First-principles data

Calculations on ScPdGa4 (Cmcm, #63) with r2SCAN yield a magnetic moment of 0.00 Bohr magnetons per atom. With r2SCAN, we obtain for Ba2ZnO2Cl2 (I4/mmm, #139) a ρ_calc of 5.16 g cm⁻³, an energy above the lowest-energy combination of other phases of 34 meV per atom and a cohesive energy of the solid of 4.52 eV per atom. Calculations on sodium molybdate (Fd-3m, #227) with r2SCAN+U yield a ρ_calc of 3.67 g cm⁻³ and an energy above the lowest-energy combination of other phases of -100 meV per atom. As measured, it has a density of 3.6 g/cm³ (cubic, H1_1 type). With VASP (mBJ), we obtain for 20 µm of 3C-BN, doped to 2.5e15 cm⁻³ a voltage at breakdown of 7450 V, a field for an electron ionization rate of 10⁴ cm⁻¹ of 7.57 MV/cm and an Eth,h of 7.50 eV.